According to PBEsol, monoclinic Cu2ZnSnS3Se [C2, no. 5] has an energy relative to the P1 ordering with 50% unlike pairs of 0.904 meV atom⁻¹. At the GFN1-xTB (tight binding) level, tetragonal In4PAs3 [I-42m, no. 121] (remark: without LO-TO splitting) shows a maximum zone-center phonon frequency (no LO-TO splitting) of 324 cm-1.